DFT results

Within r2SCAN on HSE06 geometries, a pair made of a substitutional germanium impurity at the aluminum site and a substitutional titanium impurity at the aluminum site (Ge_Al–Ti_Al) in aluminium nitride (charge -1, spin 1/2, about Cs symmetry, nucleus: Ti with 4 N at 1.88 to 2.20 Å and 1 Ge at 2.62 Å, part of the defect and with the most spin) (remark: transition-metal guests' couplings missed their lab check; the orbital term is left out, and may be large; in a test radical the isotropic part was over 25% off the all-electron value) is found to have a ⁴⁷Ti anisotropic hyperfine coupling b (A∥ = a + 2b) of 12.2 MHz.